Q: What does transition-state theory on rev-vdW-DF2//r²SCAN+rVV10 give for the reaction N-SiH(NH2)2* + NH3 → N-Si(NH2)3* + H2 (co-reactant's ligand exchange; following N-H* + SiH2Cl2 → N-SiH2Cl* + HCl and then N-SiH2Cl* + NH3 → N-SiH2(NH2)* + HCl and then N-SiH2(NH2)* + NH3 → N-SiH(NH2)2* + H2; the grafted Si is bonded to one NH of the surface) on β-Si3N4(0001) with 6.0 NH2 and 6.0 NH per nm² (1.50 nm² cell) (remark: r2SCAN+rVV10 missed its lab check on barriers; a higher saddle may lie on the way)?
A: The common logarithm of the rate coefficient in s⁻¹ for reaction from the adsorbed state at T = 300 °C is -2.3 and the common logarithm of the rate coefficient in s⁻¹ for reaction from the adsorbed state at T = 400 °C is -0.3.